ScCoBC in Pmm2, orthorhombic | r²SCAN | formation enthalpy -0.35 eV atom⁻¹
Ba2LuBiO6 in R-3 | MACE-MPA-0 (machine-learned potential) | formation enthalpy -2.61 eV atom⁻¹
CCl3F3Ge in C2/m, monoclinic | SOGGA11 (remark: doubtful: it includes the strain energy of another functional's geometry) | formation enthalpy -1.22 eV atom⁻¹
Ti3GaC in Pm-3m, cubic | r²SCAN | formation enthalpy -0.74 eV atom⁻¹
Ag2GaO4 in I4_1/a, tetragonal | MACE-MPA-0 (machine-learned potential) | formation enthalpy -0.68 eV atom⁻¹
TaW7 in P4/mmm, tetragonal | LDA (remark: doubtful: it includes the strain energy of another functional's geometry) | formation enthalpy -0.04 eV atom⁻¹
LuBi in Pm-3m | LDA | formation enthalpy -0.52 eV atom⁻¹
VPtGa in P6_3/mmc, hexagonal | rMS-RPBEl (remark: not the ground state; doubtful) | formation enthalpy -0.54 eV atom⁻¹